DFT results

We ran DFT-r2SCAN on Ca_Ti in dititanium nitride (Ti2N) (No. 136) and found that its Ca magnetic moment is 0 μ_B, its V_rel is 9.0 Å3 and its minimum Ca-N distance is 2.20 angstrom.